Simulation summary

NiCu3Al (R3m) / GGA-PBEsol / lattice parameter along the a axis: 2.589 Å / lattice parameter c: 30.50 Å / crystallographic density D_x: 7.777 g/cc / avg. NN distance r_NN: 2.504 Å / smallest interatomic separation: 2.471 Å
SrLa3Au4 (P4/mmm) / r²SCAN / near-Fermi-level density of states (DOS, window half-width ≈ 0.4 eV): 0.746 states/eV per atom
Cd3B2O6 (P-1) / HSE / theoretical maximum bandgap in the neighbourhood of the Fermi energy: 3.329 eV / theoretical occupied-unoccupied gap: 3.329 eV
Ga2B5P6Sb (R3m), neutral P vacancy (site 6 of 6), 42-atom cell / HSE / theoretical maximum bandgap in the neighbourhood of the Fermi energy: 0.309 eV / theoretical occupied-unoccupied gap: 0.000 eV
RbCdSbCl6 (P312) / rSCAN (remark: doubtful: it includes the strain energy of another functional's geometry) / formation enthalpy: -1.39 eV atom⁻¹
Ag2ClBr (I-42d), substitutional S impurity at the Cl site (S_{Cl}), 1 out of 8 / TASK (remark: doubtful) / net μ_spin per cell: 1.012 Bohr magnetons / maximum local spin moment: 0.259 Bohr magnetons
K2TaNbO6 (Cm), substitutional Ti impurity at the Nb site (Ti_{Nb}), 1 out of 4 / DD-PBE0 (remark: doubtful) / net μ_spin per cell: 1 Bohr magnetons
MoIr5Al4 (P4/mmm), neutral Ir monovacancy (V_{Ir}) (site 3 of 3), relative to the pure elements, supercell of 40 atoms / GGA-PBEsol / defect formation energy: 1.57 eV
strontium orthostannate (P4_2/ncm), substitutional Au impurity at the Sn site (Au_{Sn}), 1 out of 4 / AM05 (remark: doubtful: the moment doesn't fit the electron count, so bands are partly filled on this k-mesh) / net μ_spin per cell: 0.757 Bohr magnetons / maximum local spin moment: 0.269 Bohr magnetons
Mn4Co5Ni (P4/mmm), neutral Ni vacancy, 40-atom cell, from the pure elements / r²SCAN / defect formation energy: 2.06 eV
Ca3NbVO8 (Cm) / r²SCAN (remark: doubtful: the cell and its end members may not have kept one structure) / formation energy referenced to the C2/m phases of Ca3V2O8 and Ca3Nb2O8: 12.15 meV per atom
La4Ti2Zn2Bi3AsO4 (Fmm2) / GGA-PBEsol / near-Fermi-level density of states (DOS, window half-width ≈ 0.4 eV): 0.567 states/eV per atom
Co2PtNiCu4 (P3m1) / HSE / net magnetic moment μ: 0.59 μ_B/atom
Ba2Pt3AuGa4 (P-4m2), Pd substituting for Pt (4-fold site), 1 in 12 / GGA-PBEsol / energy of substitution: 0.11 eV
Ca4Bi2O (I4/mmm), Cl substituting for O, 1 in 5 / LDA (remark: doubtful: it includes the strain energy of another functional's geometry) / energy of substitution: 3.50 eV
Na3HClF (C2/m) / HSE (remark: doubtful: the cell and its end members may not have kept one structure) / formation energy referenced to the P-3m1 phases of Na3HF2 and Na3HCl2: 52.86 meV per atom